1. Al(CH3)I2* → Al(CH3)I* + I* on Mo(110): harmonic transition-state theory on RPBE//rev-vdW-DF2 (remark: the path may not begin at the reactant's pose) log10 of the reaction probability per collision from the gas (300 °C) -5.2